{"compound": "bare RuAl(110)", "system": "Br atom (bonded to 2 Ru and Al of the surface) of reacted HBr (split into Br (on Al and Ru) and H (on Ru)), coverage 1.00 per nm²", "method": "PBEsol ΔSCF on r²SCAN+rVV10 geometries", "remark": "its lab check passed, but had no case like this; other products may be lower", "binding energy E_b of the bromine 3d5/2 level with respect to the Fermi energy after calibration to one experimental line [eV]": 69.16}
{"compound": "SrNi3Ge2", "space_group": "P6_3/mmc", "system": "after r2SCAN structural relaxation", "method": "PBEsol + Boltzmann transport with a constant mean free path", "remark": "the same calculation in r2SCAN missed its lab check; so anisotropic that a polycrystal's value can lie far from the mean", "low-field Hall coefficient R_0 for H ∥ a at T = 295 K [×10⁻¹⁰ m³/C]": 4.43, "295 K low-field ordinary Hall coefficient (B along c, electrons negative, holes positive) [×10⁻¹⁰ m³/C]": 0.364, "direction-averaged ordinary low-field Hall coefficient R_H at 295 K (negative for electrons) [×10⁻¹⁰ m³/C]": 3.08}
{"compound": "the gas-phase dissociative electron attachment e⁻ + TiCl3(O2CH) → TiCl3⁻ + O2CH", "method": "r²SCAN-D4//ωB97X-D3(BJ)", "remark": "not checked against measurements", "minimum energy thermochemically required for the reaction at 0 K [eV]": 2.19}
{"compound": "a-InGaZnO4 obtained at a quenching rate of 3 K ps⁻¹", "system": "Zn atom (bonded to 4 O and 1 H; to 4 O without the defect; 1.84 Å from the defect) at an O vacancy holding one H (charge -1; as H on metal; the missing O was bonded to 2 Ga and 2 Zn; nearest metals Zn at 1.3 Å, Zn at 1.6 Å, Ga at 2.3 Å, In at 2.8 Å and Ga at 3.2 Å)", "method": "r2SCAN", "remark": "not checked against measurements; a learned potential made the glass; it may ionize in a larger cell; metals trap two of the electrons, and in HSE06 such forms are almost never as stable as charge +1; without the cell's charged background, about 0.2 eV higher per unit of positive charge; with the core hole its sign may differ", "Zn 1s BE shift (initial state only) vs. mean Zn BE of the defect-free film [eV]": -0.02, "ΔE_B(Zn 1s, initial state) with respect to the same site in the defect-free cell [eV]": 0.04}
{"compound": "2H-tungsten(IV) selenide", "space_group": "P6_3/mmc", "system": "defect pair of phosphorus on the selenium site and chlorine on the selenium site (PSe–ClSe), 2H polytype, at the measured lattice, charge 0, atom: W with 1 P at 2.43 Å, 1 Cl at 2.47 Å and 4 Se at 2.51 to 2.54 Å, 2.4 Å from the defect", "method": "r²SCAN ΔSCF", "remark": "such values missed their lab check, which had only other elements", "W 4f core-electron binding energy shift (ΔCEBE) relative to the pristine lattice [eV]": 0.07, "initial-state contribution to the W 4f core-level shift relative to the perfect crystal [eV]": 0.06, "final-state term of the W 4f CLS (referenced to the defect-free bulk) [eV]": 0.01}
{"compound": "aqueous cleavage of the Si-Si bond of SiF-Si under the dimer of a nine-atom cage cut from Si(100) and capped with H (a cluster model of silicon) by HF", "system": "3 extra explicit H2O, [etchant] = 1 M, associative alternative to the lowest pathway found", "method": "LC-ωPBE-D3(BJ)/SMD//B3LYP-D4", "remark": "this method missed its lab check; the vibrations don't confirm a saddle", "ΔG‡(25 °C, largest rise from reactants or any earlier minimum) [kJ mol⁻¹]": 107.5}
{"compound": "gas-phase reaction e + BiF → F⁺ + Bi + 2e", "method": "PBE0-D3(BJ)//ωB97X-D3(BJ)", "remark": "not checked against measurements", "minimum energy thermochemically required for the reaction at 0 K [eV]": 21.29}
{"compound": "gaseous SiMe3I", "system": "name: iodotrimethylsilane", "method": "r²SCAN-D4//ωB97X-D3(BJ)", "remark": "not checked against measurements", "vertical ionization energy [eV]": 8.96, "adiabatic ionisation energy [eV]": 8.75}
{"compound": "C2H4 adsorbed on β-Si3N4(0001) with 6.0 NH2 and 6.0 NH per nm²", "system": "coverage 0.67 per nm², intact", "method": "r²SCAN+rVV10", "closest-contact distance between adsorbate H and surface H atoms not bonded to each other [angstrom]": 2.40, "largest Δd(C-H) on adsorption [angstrom]": 0.003, "maximum change in C–C bond length upon adsorption [angstrom]": 0.001}
{"compound": "reaction SiOCH(CH2N(CH3)2)(CH3)* → dmap* + Si* on NiSi(111)", "system": "dmap: 1-dimethylamino-2-propoxide", "method": "non-spin-polarized r²SCAN+rVV10//rev-vdW-DF2", "remark": "the same calculation in rev-vdW-DF2 missed its lab check; these minima needn't be the lowest", "E_a,fwd (from the adjacent pre-TS minimum) [eV]": 0.024, "barrier of the reverse reaction from the nearest minimum on the product side of the transition state [eV]": 1.068}
{"compound": "Si-terminated hexagonal MoSi2(10-11) with one Mo atom 2.4 Å below the surface replaced by B", "system": "optimized geometry has B off its nominal site", "method": "rev-vdW-DF2", "remark": "this method missed its lab check on pure metals; metastable, as the impurity lies lower away from the site; reference state: metastable, as the impurity lies lower away from the site", "segregation energy relative to the equivalent site 4.6 Å below the surface (negative if this site is favored) [eV]": -0.76}
{"compound": "interstitial H near the interface of HfO2 on In-terminated InP(001)", "system": "0.1 Å into the amorphous HfO2 from interface 2, the lower cation-terminated (001) face of InP against HfO2, bonded to 1 O at charge +1, bonded to 1 O at charge -1", "method": "HISS", "remark": "one site in one model; shallow levels aren't counted; includes a wider rearrangement of the stack; the H stays a proton, with its electrons on the stack's own atoms", "stable charge state q at E_F = E_V (InP) [e]": 1, "stable charge state at the CBM of InP [e]": -1}
{"compound": "gaseous SeH(OtBu)⁻", "system": "doublet, anion of: (tert-butoxo)hydridoselenium", "method": "ωB97X-D3(BJ)", "Hirshfeld charge of the selenium atom [e]": -0.39, "Hirshfeld charge of the lone H atom attached to the central Se atom [e]": -0.01, "Hirshfeld charge on the tert-butoxide ligand [e]": -0.60, "unpaired spin population on selenium from Hirshfeld analysis": 0.57, "Hirshfeld N_α − N_β for the terminal H on the central Se": 0.01, "Hirshfeld spin density on the OtBu ligand": 0.41}
{"compound": "a-HfO2 with OH coverage of 6.7 nm⁻²", "system": "O atom (in ClMoO2; bonded to Mo, and to Hf of the surface) of the adsorbed product of the step O-H* + MoO2Cl2 → O-MoO2Cl* + HCl, surface coverage 0.84 nm⁻²", "method": "PBEsol ΔSCF on r²SCAN+rVV10 geometries", "remark": "not checked against measurements; one small patch, and a learned potential made the glass; the product may have lower forms", "O 1s core-level shift (CLS) from the line of O bound to Mo in gas-phase MoO2Cl2 [eV]": -3.36}
{"compound": "4H-SiC (P63mc) doped with bismuth to 1.0×10²¹ cm⁻³ (2.08% of the carbon sites)", "system": "periodic array of neutral dopants, site beside 4 Si (hexagonal), at the undoped r2SCAN lattice, site symmetry 3m", "method": "r2SCAN", "remark": "the same calculation in HSE06 missed its lab check; another form is close in energy, and other methods may prefer it", "change in optical m* on switching on spin-orbit coupling for the pristine host in the rigid-band approximation (RBA) at the same n-type carrier density [%]": 0.0}
{"compound": "reaction TiCpCl3(g) + 3/2 [AlI3]2(g) + 9/2 H2(g) → TiAl(s) + AlCp(g) + AlCl3(g) + 9 HI(g)", "method": "RPBE//rev-vdW-DF2", "remark": "this method missed its lab check, putting depositions too far uphill", "reaction energy from total electronic energies [eV]": 10.42, "Gibbs free energy of reaction at 200 °C and 1 bar partial pressure of each gas [eV]": 7.13, "Gibbs free energy of reaction at 300 °C and 1 bar partial pressure of each gas [eV]": 6.53, "Gibbs free energy of reaction at 400 °C and 1 bar partial pressure of each gas [eV]": 5.94}